PdPt3S4 (Fmmm, no. 69), neutral antisite palladium on the platinum sublattice (site 2 of 2), 24-atom cell
functional: HSE06
computed maximum gap around the Fermi energy: 1.315 eV
computed gap between the highest occupied and lowest unoccupied levels: 1.315 eV

Y2CO (R-3m, no. 166), (10-10)-oriented surface, 5.0 Å film
functional: PBE
remark: doubtful: it includes the strain energy of another functional's geometry
surface energy σ: 2.01 J/m^2

MgO, (001)-oriented surface, 8.4 Å film
functional: PBE0@PBE
computed bandgap: 5.86 eV
lab value: bulk MgO (rock salt, Fm-3m): band gap = 7.7 eV

HfTi4N5 (Immm, no. 71)
functional: PBEsol
theoretical density: 7.478 g/cc
average nearest-neighbor distance: 2.112 Å
unit-cell edge length a: 3.021 Å
unit cell dimension b: 4.279 Å
length of lattice vector c: 15.12 Å
mean separation ⟨d⟩ between titanium and its 6 closest neighbors: 2.130 Å

permingeatite (Cu3SbSe4)
functional: LDA
density of states within about 0.4 eV of the Fermi energy: 0.387 states/eV per atom

Sn2Sb2Se5 (Cm, no. 8)
functional: HSEsol
computed bandgap: 0.00 eV

In3Al2GaN6 (Cm, no. 8)
functional: PBEsol
computed bandgap: 0.95 eV

cubic spinel ZnIn2O4, neutral zinc-site vacancy, 28-atom cell
functional: PBE
M_tot per cell: 1.997 μ_B
largest on-site spin moment: 0.362 μ_B